First-principles data

rev-vdW-DF2 predicts that InSCl (R3m) has an elastic stiffness c33 of 28.79 GPa, an elastic stiffness c44 of 4.75 GPa and a Poisson's ratio (Voigt–Reuss–Hill average) of 0.320.